Simulation summary

At the PBEsol+D3 level, In8Al2As8BiSb in Pm, monoclinic (remark: doubtful: it includes the strain energy of another functional's geometry) shows a ΔE_mix vs. R3m In4AlAs4Sb and R3m In4AlAs4Bi of 0.342 meV atom⁻¹.